DFT results

Calculations on CrSeS [P3m1] (on the lattice of VSeS) with HSE yield a density of states N(E) averaged over approximately E_F ± 0.2 eV of 0.289 states/eV per atom, a spin polarisation near the Fermi level of 52.01 % and a largest local magnetic moment (spin contribution) of 2.923 μB.

With GGA-PBEsol, we obtain for intermetallic MgRh₄CoGa₂ [P4/mmm] a density of states N(E) averaged over approximately E_F ± 0.2 eV of 0.783 states/eV per atom, a spin polarisation near the Fermi level of -59.33 % and a largest local magnetic moment (spin contribution) of 1.968 μB.

Calculations on PtGa [R-3m] with r2SCAN-L yield a density of states N(E) averaged over approximately E_F ± 0.2 eV of 0.338 states/eV per atom and an average band velocity magnitude at E_F of 8.872 10⁵ m/s.

Calculations on intermetallic Nb₆Mo [C2/m] with r²SCAN yield a density of states N(E) averaged over approximately E_F ± 0.2 eV of 1.179 states/eV per atom.

Calculations on intermetallic CrZn [P4/nmm] (in the CrAl lattice) with SCAN+rVV10 yield a density of states N(E) averaged over approximately E_F ± 0.2 eV of 0.637 states/eV per atom and an average band velocity magnitude at E_F of 2.945 10⁵ m/s.

With MVS, we obtain for YRu₂GeSi [I4mm] a density of states N(E) averaged over approximately E_F ± 0.2 eV of 0.497 states/eV per atom.

Calculations on calcium zinc bismuth antimonide (CaZnBiSb) [I4/mmm] with HSE yield a density of states N(E) averaged over approximately E_F ± 0.2 eV of 0.118 states/eV per atom.

With DFT-LDA, we obtain for intermetallic Pt₂Cu₃Al₅ [P4/mmm] ([110] axis strained uniaxially by +1.2%) a density of states N(E) averaged over approximately E_F ± 0.2 eV of 0.275 states/eV per atom.